compound	space group	case	theory	remark	result
aqueous HfF3-OHf(OH)3 + HF2⁻ reaction (Hf–O cleavage, HfO2 cluster model)	-	3 additional explicit water molecules, 1 M etchant, pathway in which the metal first binds the incoming group	ωB97M-V/SMD//B3LYP-D4	this method missed its lab check; the metal has fewer neighbors than in many solids, so may react far more easily than its film; the metal may hold too few waters; ωB97M-V's barriers on metals are below measured ones; forms with a further bridge, which can be much lower, were left out	gas-phase electronic part of the Gibbs energy barrier at 25 °C 71.6 kJ/mol; continuum solvation part of the Gibbs energy barrier at 25 °C -20.1 kJ/mol; zero-point part of the Gibbs energy barrier at 25 °C -0.2 kJ/mol; thermal enthalpy part of the Gibbs energy barrier at 25 °C -2.9 kJ/mol; entropic (-TΔS) part of the Gibbs energy barrier at 25 °C 8.0 kJ/mol
α-Al2O3	R-3c	Tc on Al's site, charge +2, spin 1, about C1 symmetry, nucleus: Tc with 6 O at 1.85 to 1.99 Å, part of the defect and with the most spin	HSE06	transition-metal guests' couplings missed their lab check; the orbital term is left out, and may be large	isotropic ⁹⁹Tc hyperfine coupling a -337 MHz; axial ⁹⁹Tc hyperfine coupling b (A∥ = a + 2b) 64.2 MHz
a-InGaZnO (In:Ga:Zn = 2:3:1)	-	Ga atom (with a share of the trapped electrons; neighbours O at 1.84, 1.90 and 1.91 Å; nearest metal Ga at 2.43 Å; 4.59 Å from the defect) at an O vacancy holding one H (charge -1; as H on metal; the missing O was bonded to 2 In and 1 Ga; nearest metals In at 1.6 Å, Ga at 2.4 Å, In at 2.4 Å, Ga at 2.8 Å and Zn at 3.1 Å)	r2SCAN	such values missed their lab check; a learned potential made the glass; metals trap two of the electrons, and in HSE06 such forms are almost never as stable as charge +1	quadrupole coupling C_Q of ⁷¹Ga -29.0 MHz; field-gradient asymmetry η 0.24
rutile TiO2	-	point defect Ta(Ti), charge 0, spin 1/2, about C2v symmetry, nucleus: Ta with 6 O at 1.96 to 1.99 Å, part of the defect, 8.86 Å from the atom with the most spin	PBEsol on HSE06 geometries	transition-metal guests' couplings missed their lab check; the defect's images may have set the spin's place; the isotropic part lacks core polarization	axial ¹⁸¹Ta hyperfine coupling b (A∥ = a + 2b) 0.29 MHz
atomistic model 3 of SiO2 on the (001) surface of silicon	-	Si dangling bond (backed by three Si, a centre of the Pb family) with B in place of the Si (charge 0; 1.2 Å into the Si from the interface; nearest its centre are B at 0.0 Å, Si at 2.0 Å and Si at 2.0 Å) in a stack	PBEsol on HSE06 geometries	atoms' shifts narrowly missed their lab check; one small model of the interface	initial-state Si 2p binding-energy shift caused by the defect (one atom 3.8 Å from the defect's centre) 0.02 eV; initial-state Si 2p binding-energy shift caused by the defect (one atom 3.9 Å from the defect's centre, the lower in value of 2 sorts there) -0.05 eV; initial-state Si 2p binding-energy shift caused by the defect (one atom 3.9 Å from the defect's centre, the higher in value of 2 sorts there) 0.01 eV; initial-state O 1s binding-energy shift caused by the defect (one atom 4.0 Å from the defect's centre) -0.05 eV; initial-state Si 2p binding-energy shift caused by the defect (one atom 4.1 Å from the defect's centre) -0.02 eV; initial-state O 1s binding-energy shift caused by the defect (one atom 4.1 Å from the defect's centre) 0.00 eV
a 5-atom Sb cluster on bare RuAl(110)	-	lowest flat-lying form	PBEsol	-	shortest Sb-Sb distance within the cluster 3.29 Å; shortest distance to a surface Ru atom 2.58 Å; net Bader charge on the cluster 0.05 e; net Hirshfeld spin moment on the cluster 0.0 μB; adhesion energy against the free cluster frozen in this shape (positive if bound) 17.73 eV
VSi2	P6222	cleavage on the (10-11) plane, C40 structure, a corrugated cut whose sides interlock by 0.03 Å, with Si outermost on both sides	PBEsol on rescaled r2SCAN geometries	not checked against measurements; may be of another magnetic state	relaxed work of separation (both faces together, in the 1×1 cell) 4.72 J/m²
interstitial hydrogen in amorphous indium gallium zinc oxide (In:Ga:Zn = 2:2:1)	-	168-atom model no. 7	r2SCAN	a learned potential made the glass; the activation energy is too high, to judge by measurements	long-range migration barrier from the deepest site (charge +1) 1.11 eV
OSG (SiCOH) with one methyl group per three Si atoms (modeled as Si30C10O55H30)	-	reaction Si-O + H2S → Si-SH + H-O of one molecule with one Si-O bond, before gas exposure, at one 1.62 Å bond chosen for a low TS, where the attacked Si is 4-fold coordinated by O and the leaving O is 2-fold coordinated by Si with a bond angle of 122°	r2SCAN+rVV10	the glass is a bond-switching model	Bader charge of the attacked Si 3.26 e; Bader charge of the leaving O -1.63 e
hexagonal wurtzite Zn0.67Mg0.33O(0001) slab between the Ti-terminated (111) surfaces of two TiC electrodes shorted together	-	t = 8 cation layers, cation-ordered alloy (minority species in zigzag chains), TiC (B1) strained to lattice-match the film, monodomain state	HSE06 band edges on the r2SCAN+rVV10 line-up	this method missed its lab check; the electrode is strained by up to 6.1%; an interface reacted; carriers spilled into the film in r2SCAN+rVV10, so barriers and fields reflect a pinned band edge, not the interface	electron barrier (interface that the polarization points away from) -0.59 eV; electron barrier (interface that the polarization points toward) 0.66 eV; hole barrier (interface that the polarization points away from) 4.02 eV; hole barrier (interface that the polarization points toward) 2.76 eV
AlN(0001) slab with three F adatoms per four first-layer Al atoms	-	surface Al atom (bonded to F and 3 N; 1.7 Å below the adsorbate-free surface's top heavy atom; one of 2 alike) beside intact adsorbed ZrCl4, adsorbed at an areal density of 1.00/nm²	r2SCAN ΔSCF on r2SCAN+rVV10 geometries	its lab check passed, but had no case like this; the slab has an unscreened polarization field; a bond of the surface opens	final-state (screening) part of the Al 2p3/2 shift (relative to the substrate's own line) 0.39 eV
amorphous Ga-Zn mixed oxide with a molar Ga-to-Zn ratio of 2:1	-	O atom (bonded to 2 Ga and 2 Zn; 3.93 Å from the defect) at interstitial H (charge +1; as a hydroxyl; nearest metals Zn at 2.4 Å, Zn at 2.5 Å, Ga at 2.6 Å, Zn at 2.7 Å and Ga at 3.0 Å)	r2SCAN	not checked against measurements; a learned potential made the glass; includes a lasting rearrangement of the glass; without the cell's charged background, about 0.2 eV higher per unit of positive charge; with the core hole its sign may differ	initial-state O 1s binding-energy shift (relative to its element's mean in the defect-free film) 0.67 eV; initial-state O 1s binding-energy shift (relative to the same atom without the defect) -0.16 eV
aqueous GaCl2(H2O)-OGa(OH)2(H2O) + HF2⁻ reaction (Ga–O cleavage, Ga2O3 cluster model)	-	with 3 more explicit water molecules and 1 mol dm⁻³ etchant, entering group attaches to the metal first, not the most favourable route found	LC-ωPBE-D3(BJ)/SMD//B3LYP-D4	this method missed its lab check; the metal has fewer neighbors than in many solids, so may react far more easily than its film; the metal may hold too few waters; ωB97M-V's barriers on metals are below measured ones; forms with a further bridge, which can be much lower, were left out	Gibbs energy barrier at 25 °C (largest rise from the reactants or any minimum reached first) 27.5 kJ/mol
the gas-phase reaction Ru(CO)5 → Ru(CO)4 + CO	-	-	a collision-limit estimate on PBE0-D3(BJ)	not checked against measurements	log10 of an upper bound on the high-pressure rate constant in s⁻¹ (200 °C) 3.0
(-111) surface of monoclinic HfO2, hydroxylated with 2.3 terminal and 2.3 bridging OH per nm²	-	reaction OH* + EtOH → OEt* + H2O (surface group's replacement), 1.31 nm² supercell	r2SCAN+rVV10	-	change in the cell's outward dipole (after the step, with any gaseous product gone, from the surface before the step) 0.22 e Å
hydroxylated bixbyite Y2O3(111) with 3.1×10¹⁴ cm⁻² bridging OH groups	-	reaction O-H* + WF6 → O-WF5* + HF (first ligand exchange), 1.94 nm² surface cell	rev-vdW-DF2//r2SCAN+rVV10	r2SCAN+rVV10 missed its lab check on barriers; a higher saddle may lie on the way; other bonds change too	transition-state energy (relative to the separated reactants) -1.25 eV; reverse barrier (from the adsorbed products) 1.54 eV
MoSe2, 5 layers, stacking sequence AbA/BcB/CaC/AbA/CaC	-	stacking sequence read from the bottom up, capital letters denote anions	LDA	not checked against measurements	lattice constant (fixed at the lone layer's) 3.244 Å; electrostatic potential step (vacuum above minus below) -137.2 mV; out-of-plane 2D polarization (positive upward) -1.215 pC/m
Ni3Al	Pm-3m	L12 structure, in shear on (111) along [1-10], other stresses relaxed	RPBE	-	true shear stress (at 1.4% shear strain) 0.82 GPa; true shear stress (at 3.5% shear strain) 1.99 GPa; true shear stress (at 7% shear strain) 3.64 GPa; true shear stress (at 10.5% shear strain) 4.63 GPa; true shear stress (at 12.2% shear strain) 4.78 GPa; true shear stress (at 13.1% shear strain) 4.80 GPa
gas-phase dissociative ionization e⁻ + Mn(OH)(hfac) → Mn(hfac)⁺ + OH + 2 e⁻	-	hfac: hexafluoroacetylacetonato	PBE0-D3(BJ)//ωB97X-D3(BJ)	not checked against measurements	thermochemical threshold energy at 0 K 11.28 eV
hexagonal La2O3	-	Hf(La)–N(O) center, charge +1, spin 1/2, on the O site with 6 La at a mean 2.73 Å, about C1 symmetry, nucleus: O with 4 La at 2.36 to 2.48 Å, 4.88 Å from the atom with the most spin	HSE06	this charge is never the stable one	net p spin on the atom (in its PAW sphere) 0.010 electrons
one F atom on free-standing monolayer h-BN with a 21.8° tilt grain boundary of pentagons and heptagons containing N–N bonds	-	inequivalent top and bottom sides of the relaxed defect, top assigned to one of them by convention	rev-vdW-DF2 on r2SCAN+rVV10 geometries	barely checked against measurements	binding energy (at its deepest site, against the free atom, positive if bound) 3.39 eV; energy relative to ½ F2 (at its deepest site) -2.22 eV; energy relative to an adatom on the pristine sheet (at its deepest site) -1.31 eV
O at an interstitial site near the interface between (0001)-oriented 4H-SiC and its Al2O3 overlayer	-	0.4 Å into the amorphous Al2O3 from interface 2, the C face, (000-1), of 4H-SiC against Al2O3, bonded to 3 Si at charge +2, bonded to 2 Al + 1 C at charge -2	r2SCAN	one site in one model; shallow levels aren't counted; includes a wider rearrangement of the stack; the defect moves or rebonds away from this site; its depth differs with its charge	stable charge with the Fermi level at the VBM of 4H-SiC 2 e; stable charge with the Fermi level at the CBM of 4H-SiC -2 e
Si–Ge bond cleavage in Si(OH)3-Ge(GeH3)3 (a cluster model of SiGe) by F⁻ in aqueous solution	-	associative pathway, 3 additional explicit waters, etchant concentration 1 mol/L	ωB97M-V/SMD//B3LYP-D4	this method missed its lab check	electronic energy of the product complex relative to the separated reactants -130.3 kJ/mol
(111) CdF2	-	reaction Cd* + F* + SiH4(g) → CdH* + SiH3F(g) at a top Cd atom (originally bonded to 7 F), 1.50 nm² surface cell	RPBE//r2SCAN+rVV10	not checked against measurements; a state may be metastable	reaction energy of the ligand's uptake 0.13 eV